{"formula": "BeMg7Se8", "sg": "P3m1", "xc": "mBEEF", "remark": "doubtful: it includes the strain energy of another functional's geometry", "energy of mixing from MgSe and BeSe in the P63mc structure [meV/atom]": 27.62}